{"formula": "amorphous In-Ga-Zn oxide (In:Ga:Zn = 4:1:1)", "case": "In atom (bonded to 6 O and 1 H; to 6 O without the defect; 2.04 Å from the defect) at interstitial H (charge -1; as H on metal; nearest metals In at 1.9 Å, In at 2.0 Å, Ga at 2.8 Å, In at 3.0 Å and In at 3.1 Å)", "xc": "LAK on r²SCAN geometries", "remark": "such values missed their lab check, which had only other elements; a learned potential made the glass; usually not the lowest form at this charge; the sign means little, as η is near 1", "nuclear quadrupole interaction constant C_Q(¹¹⁵In) [MHz]": 185}
{"formula": "amorphous In-Ga-Zn oxide (In:Ga:Zn = 2:3:1)", "case": "In atom (bonded to 6 O; to 5 O without the defect; 3.72 Å from the defect) at an O vacancy holding one H (charge -1; as H on metal; the missing O was bonded to 1 In and 2 Ga; nearest metals Ga at 1.6 Å, Ga at 2.2 Å, In at 2.5 Å, Ga at 2.7 Å and Ga at 3.5 Å)", "xc": "LAK on r²SCAN geometries", "remark": "such values missed their lab check, which had only other elements; a learned potential made the glass; it may ionize in a larger cell; metals trap two of the electrons, and in HSE06 such forms are almost never as stable as charge +1", "nuclear quadrupole interaction constant C_Q(¹¹⁵In) [MHz]": -105}
{"formula": "indium gallium oxide (amorphous, 3 In per 1 Ga)", "case": "In atom (bonded to 6 O at 2.11 to 2.43 Å), undefected host, quenched structure no. 1", "xc": "r2SCAN meta-GGA", "remark": "such values missed their lab check, which had only other elements; a learned potential made the glass; the sign means little, as η is near 1", "nuclear quadrupole interaction constant C_Q(¹¹⁵In) [MHz]": -187, "EFG asymmetry parameter η": 0.98}
{"formula": "underdense amorphous InGaZnO₄ of density 5.24 g/cm³", "case": "In atom (bonded to 5 O at 2.06 to 2.23 Å), undefected host, quenched structure no. 1", "xc": "r²SCAN with semicore states", "remark": "such values missed their lab check, which had only other elements; a learned potential made the glass", "nuclear quadrupole interaction constant C_Q(¹¹⁵In) [MHz]": 232}
{"formula": "amorphous In-Zn oxide (In:Zn = 2:1)", "case": "In atom (bonded to 7 O; to 6 O without the defect; 3.69 Å from the defect) at interstitial H (charge -1; as H on metal; nearest metals In at 1.9 Å, In at 1.9 Å, In at 3.0 Å, In at 3.1 Å and In at 3.4 Å)", "xc": "LAK on r²SCAN geometries", "remark": "such values missed their lab check, which had only other elements; a learned potential made the glass; the structure isn't a minimum in HSE06; usually not the lowest form at this charge", "nuclear quadrupole interaction constant C_Q(¹¹⁵In) [MHz]": -199}
{"formula": "amorphous In-Ga-Zn oxide (In:Ga:Zn = 4:2:3)", "case": "In atom (bonded to 6 O; 2.52 Å from the defect) at an O vacancy holding one H (charge -1; as H on metal; the missing O was bonded to 2 In and 2 Ga; nearest metals In at 1.5 Å, Zn at 1.7 Å, In at 2.3 Å, Ga at 2.8 Å and Ga at 3.7 Å)", "xc": "r2SCAN meta-GGA", "remark": "such values missed their lab check, which had only other elements; a learned potential made the glass; metals trap two of the electrons, and in HSE06 such forms are almost never as stable as charge +1", "nuclear quadrupole interaction constant C_Q(¹¹⁵In) [MHz]": -139, "EFG asymmetry parameter η": 0.39}
{"formula": "amorphous In-Ga-Zn-O (In:Ga:Zn = 3:1:2)", "case": "In atom (bonded to 6 O at 2.12 to 2.34 Å), undefected host, quenched structure no. 4", "xc": "LAK on r²SCAN geometries", "remark": "such values missed their lab check, which had only other elements; a learned potential made the glass", "nuclear quadrupole interaction constant C_Q(¹¹⁵In) [MHz]": -161}
{"formula": "amorphous In-Ga-Zn oxide (In:Ga:Zn = 2:1:1)", "case": "In atom (bonded to 6 O; to 7 O without the defect; 3.61 Å from the defect) at an O vacancy (charge 0; the missing O was bonded to 3 In and 1 Zn; nearest metals Zn at 1.8 Å, In at 1.9 Å, In at 2.1 Å, In at 2.2 Å and In at 3.6 Å)", "xc": "HSE06 on r²SCAN geometries", "remark": "such values missed their lab check, which had only other elements; a learned potential made the glass; includes a lasting rearrangement of the glass", "nuclear quadrupole interaction constant C_Q(¹¹⁵In) [MHz]": -170}
{"formula": "amorphous In-Ga-Zn oxide (In:Ga:Zn = 2:1:3)", "case": "In atom (bonded to 6 O at 2.12 to 2.51 Å), defect-free, quenched sample 2", "xc": "r2SCAN meta-GGA", "remark": "such values missed their lab check, which had only other elements; a learned potential made the glass", "nuclear quadrupole interaction constant C_Q(¹¹⁵In) [MHz]": 211, "EFG asymmetry parameter η": 0.34}
{"formula": "amorphous In-Ga-Zn-O (In:Ga:Zn = 10:1:1)", "case": "In atom (bonded to 6 O; to 5 O without the defect; 2.51 Å from the defect) at interstitial H (charge +1; as a hydroxyl; nearest metals In at 2.5 Å, In at 2.6 Å, In at 2.8 Å, In at 2.9 Å and In at 2.9 Å)", "xc": "LAK on r²SCAN geometries", "remark": "such values missed their lab check, which had only other elements; a learned potential made the glass; the structure isn't a minimum in HSE06; includes a lasting rearrangement of the glass", "nuclear quadrupole interaction constant C_Q(¹¹⁵In) [MHz]": -164}
{"formula": "amorphous In-Ga-Zn oxide (In:Ga:Zn = 2:2:1)", "case": "In atom (bonded to 6 O at 2.13 to 2.24 Å), defect-free, quenched sample 5", "xc": "HSE06 on r²SCAN geometries", "remark": "such values missed their lab check, which had only other elements; a learned potential made the glass", "nuclear quadrupole interaction constant C_Q(¹¹⁵In) [MHz]": 142}
{"formula": "amorphous In-Ga-Zn-O (In:Ga:Zn = 5:1:3)", "case": "In atom (with a share of the trapped electrons; neighbours O at 2.20, 2.22, 2.23 and 2.25 Å; nearest metal In at 2.91 Å; 1.82 Å from the defect) at an O vacancy holding one H (charge -1; as H on metal; the missing O was bonded to 2 In, 1 Ga and 1 Zn; nearest metals In at 1.8 Å, In at 1.9 Å, In at 2.7 Å, In at 3.3 Å and Ga at 3.6 Å)", "xc": "r2SCAN meta-GGA", "remark": "such values missed their lab check, which had only other elements; a learned potential made the glass; it may ionize in a larger cell; metals trap two of the electrons, and in HSE06 such forms are almost never as stable as charge +1", "nuclear quadrupole interaction constant C_Q(¹¹⁵In) [MHz]": 237, "EFG asymmetry parameter η": 0.65}
{"formula": "amorphous In-Ga-Zn-O (In:Ga:Zn = 3:1:1)", "case": "In atom (bonded to 6 O and 1 H; to 7 O without the defect; 2.17 Å from the defect) at interstitial H (charge -1; as H on metal; nearest metals In at 1.8 Å, In at 2.2 Å, Ga at 2.6 Å, In at 2.8 Å and In at 3.4 Å)", "xc": "LAK on r²SCAN geometries", "remark": "such values missed their lab check, which had only other elements; a learned potential made the glass; usually not the lowest form at this charge; includes a lasting rearrangement of the glass", "nuclear quadrupole interaction constant C_Q(¹¹⁵In) [MHz]": -316}
{"formula": "amorphous In-Ga-Zn-O (In:Ga:Zn = 1:4:1)", "case": "In atom (bonded to 6 O; 3.75 Å from the defect) at interstitial H (charge -1; as a hydroxyl; nearest metals Ga at 2.4 Å, Zn at 2.5 Å, Zn at 2.5 Å, Ga at 2.8 Å and In at 3.0 Å)", "xc": "HSE06 on r²SCAN geometries", "remark": "such values missed their lab check, which had only other elements; a learned potential made the glass; it may ionize in a larger cell; metals trap two of the electrons, and in HSE06 such forms are almost never as stable as charge +1", "nuclear quadrupole interaction constant C_Q(¹¹⁵In) [MHz]": -305}
{"formula": "amorphous In-Ga-Zn-O (In:Ga:Zn = 5:1:6)", "case": "In atom (bonded to 4 O; 3.19 Å from the defect) at an O vacancy holding two H (charge 0; as two H on metals; the missing O was bonded to 2 In and 1 Ga; nearest metals Ga at 1.8 Å, In at 2.1 Å, Zn at 3.0 Å, In at 3.2 Å and Zn at 3.4 Å)", "xc": "HSE06 on r²SCAN geometries", "remark": "such values missed their lab check, which had only other elements; a learned potential made the glass; includes a lasting rearrangement of the glass", "nuclear quadrupole interaction constant C_Q(¹¹⁵In) [MHz]": -189}
{"formula": "amorphous In-Ga-Zn-O (In:Ga:Zn = 1:2:1)", "case": "In atom (bonded to 5 O; 3.95 Å from the defect) at an O vacancy holding one H (charge +1; as H on metal; the missing O was bonded to 1 In, 2 Ga and 1 Zn; nearest metals Ga at 1.8 Å, In at 2.0 Å, Ga at 2.5 Å, Zn at 2.6 Å and Ga at 3.7 Å)", "xc": "r2SCAN meta-GGA", "remark": "such values missed their lab check, which had only other elements; a learned potential made the glass", "nuclear quadrupole interaction constant C_Q(¹¹⁵In) [MHz]": 290, "EFG asymmetry parameter η": 0.32}
{"formula": "indium zinc oxide (amorphous, 1 In per 2 Zn)", "case": "In atom (bonded to 5 O; 2.43 Å from the defect) at interstitial H (charge -1; as a hydroxyl; nearest metals Zn at 2.4 Å, In at 2.4 Å, In at 2.8 Å, Zn at 3.0 Å and In at 3.0 Å)", "xc": "r2SCAN meta-GGA", "remark": "such values missed their lab check, which had only other elements; a learned potential made the glass; it may ionize in a larger cell; metals trap two of the electrons, and in HSE06 such forms are almost never as stable as charge +1", "nuclear quadrupole interaction constant C_Q(¹¹⁵In) [MHz]": 232, "EFG asymmetry parameter η": 0.88}
{"formula": "indium gallium oxide (amorphous, 1 In per 1 Ga)", "case": "In atom (bonded to 6 O; 3.78 Å from the defect) at an O vacancy (charge +2; the missing O was bonded to 2 In and 1 Ga; nearest metals In at 2.1 Å, Ga at 2.5 Å, In at 2.6 Å, In at 3.2 Å and In at 3.3 Å)", "xc": "HSE06 on r²SCAN geometries", "remark": "such values missed their lab check, which had only other elements; a learned potential made the glass; includes a lasting rearrangement of the glass", "nuclear quadrupole interaction constant C_Q(¹¹⁵In) [MHz]": 191}
{"formula": "indium gallium oxide (amorphous, 1 In per 2 Ga)", "case": "In atom (bonded to 6 O; 3.71 Å from the defect) at interstitial H (charge -1; as a hydroxyl; nearest metals Ga at 2.4 Å, In at 2.5 Å, In at 2.8 Å, Ga at 2.9 Å and Ga at 3.0 Å)", "xc": "LAK on r²SCAN geometries", "remark": "such values missed their lab check, which had only other elements; a learned potential made the glass; it may ionize in a larger cell; metals trap two of the electrons, and in HSE06 such forms are almost never as stable as charge +1", "nuclear quadrupole interaction constant C_Q(¹¹⁵In) [MHz]": 164}